Computed values

compound  symmetry  case  method  remark  formation energy from the elements [eV atom⁻¹]  experiment
ordered PbSe0.5S0.5  R-3m, no. 166  1 + 1 superlattice  HSE  -  -0.58  -
BiHgNaSr  F-43m, no. 216  -  r²SCAN  -  -0.72  -
Fe3Ru  P63/mmc  -  r²SCAN  doubtful: a missing or small moment may come from starting with too little spin, or none  0.51  -
Nb2NiRu  Pmma, no. 51  2 + 2 superlattice  GGA-PBEsol  -  -0.17  -
Y2Co3RuSi2Ge2  Pmm2  1 + 1 superlattice  r²SCAN  doubtful  -0.71  -
AlSb  P42/mnm  -  r²SCAN+D4  -  -0.15  AlSb (F-43m): formation enthalpy = -50.4 kJ/mol (298 K)
AlBi2In2P  I-4m2, no. 119  -  GGA-PBEsol  -  0.02  -
L12 Ni3Mn  Pm-3m  -  RPA@PBEsol  doubtful: it includes the strain energy of another functional's geometry  -0.10  -
Co3RuTaTi  R3m, no. 160  -  BEEF-vdW  doubtful: it includes the strain energy of another functional's geometry  -0.18  -
GaInO2P2Zn2  Pm, no. 6  2 + 2 superlattice  GGA-PBEsol  -  -0.74  -
As4HgMg4Zn  P3m1, no. 156  1 + 1 superlattice  GGA-PBEsol  -  -0.40  -
B2TiV  Pmc21, no. 26  1 + 1 superlattice  LDA  doubtful: it includes the strain energy of another functional's geometry  -0.87  -